formula, symmetry, system, functional, result
ScGa2Al2N5, R3m, -0.5% biaxial strain in the (0001) plane, DFT (PBEsol), lowest optical phonon at the zone centre (negative if imaginary) 59.90 cm⁻¹
Na3LuBrCl5, P1, -, r2SCAN meta-GGA, hole mass (harmonic mean over directions) 2.266 m_e
Mg3MnO4, "Pm-3m, #221", -, PBEsol+SOC, "largest spin moment on one atom 4.249 μB; largest orbital moment on one atom, in size 0.002 μB"
InGaAl2Sb4, "Amm2, #38", -, r2SCAN meta-GGA, energy of formation -0.24 eV per atom
InGa3Al2N6, Pmm2, -, DFT (PBEsol), bulk modulus 181 GPa
RbMgSb, P4/nmm, -, HSE06 hybrid DFT, calculated band gap 1.66 eV
KAuCl2, "R-3m, #166", -, DFT-LDA, hole mass (harmonic mean over directions) 1.672 m_e
ZrNi2Si2, "I4/mmm, #139", "uniaxial [001] strain of +1.5%, laterally clamped", r2SCAN meta-GGA, "density of states within about 0.2 eV of the Fermi level 0.578 states/eV per atom; Drude plasma energy (mean over directions) 5.231 eV; Drude plasma energy (in the basal plane) 4.521 eV; Drude plasma energy (along c) 6.419 eV; resistivity times mean free path, ρλ (mean over directions) 9.845 10⁻¹⁶ Ω m²; resistivity times mean free path, ρλ (in the basal plane) 12.07 10⁻¹⁶ Ω m²"
CsNaPdH2, "I4mm, #107", -, DFT (PBEsol), hole mass (harmonic mean over directions) 0.584 m_e
Sc2SnN3, "Immm, #71", -, PET-OMAD-S (machine-learned potential), lowest optical phonon at the zone centre (negative if imaginary) 74.38 cm⁻¹
HfCo3Al2, "P4/mmm, #123", -, r2SCAN meta-GGA, volume 12.6 Å³ per atom
CdZn5O6, C222, on the lattice of MgZn5O6, r2SCAN meta-GGA, mean distance to the nearest neighbour 1.956 Å; mean distance from the Cd site to its 4 nearest neighbours 2.139 Å